First-principles data

We ran HSE on Ga at the Si position neighboring interstitial Cu in α-quartz silicon dioxide (charge +1, spin 1/2, about C1 symmetry, nucleus: O with 2 Si at 1.63 to 1.66 Å and 1 Cu at 2.37 Å, 2.37 Å from the atom with the most spin) and found that its isotropic part of the ¹⁷O hyperfine tensor is -10.8 MHz, its ¹⁷O anisotropic HFCC A_aniso (A∥ = A_iso + 2A_aniso) is -3.86 MHz, its eQV_zz/h at the ¹⁷O nucleus is -4.89 MHz, its quadrupolar asymmetry parameter η_Q is 0.60, its local spin population from Voronoi analysis is 0.018 electrons and its PAW-sphere s spin population of the atom is 0.001 electrons.

When Ir on Ti's site in tetragonal SrTiO3 (space group I4/mcm) (charge +1, spin 1, about C1 symmetry, nucleus: O with 1 Ti at 1.94 Å, 1 Ir at 1.98 Å and 2 Sr at 2.72 to 2.74 Å, 1.98 Å from the atom with the most spin) is calculated with r²SCAN on HSE06 geometries (remark: some of the distortion may be the host's own; in a test radical the isotropic part was over 25% off the all-electron value), the isotropic part of the ¹⁷O hyperfine tensor is -2.44 MHz and the ¹⁷O anisotropic HFCC A_aniso (A∥ = A_iso + 2A_aniso) is -3.74 MHz.

When Ta on Hf's site next to Y on Hf's site in HfO2 (space group Pca21) (charge -1, spin 1/2, about C1 symmetry, nucleus: O with 3 Hf at 2.13 to 2.25 Å and 1 Ta at 2.14 Å, 2.14 Å from the atom with the most spin) is calculated with DD-PBE0 on HSE06 geometries (remark: the electron may be partly the host's own), the isotropic part of the ¹⁷O hyperfine tensor is 1.18 MHz, the ¹⁷O anisotropic HFCC A_aniso (A∥ = A_iso + 2A_aniso) is -3.50 MHz and the local spin population from Voronoi analysis is 0.040 electrons.

We ran DD-PBE0 on HSE06 geometries on C at the O position in beta-gallia (space group C2/m, monoclinic) (charge -1, spin 1/2, on the O site with 3 Ga at a mean 1.87 Å, about Cs symmetry, nucleus: O with 3 Ga at 1.87 to 1.94 Å, 3.06 Å from the atom with the most spin, mean of 2 alike) and found that its isotropic part of the ¹⁷O hyperfine tensor is -7.17 MHz, its ¹⁷O anisotropic HFCC A_aniso (A∥ = A_iso + 2A_aniso) is -2.25 MHz, its eQV_zz/h at the ¹⁷O nucleus is 4.96 MHz and its local spin population from Voronoi analysis is 0.012 electrons.